DFT results

According to HSE, bismuth-site boron (B_Bi) in BiSbTe3 [P2/m] (chemically ordered alloy) has a shortest B–Te bond length, q = 0 of 2.17 Å and a Δr(B) from the lattice site, q = 0 of 1.24 Å.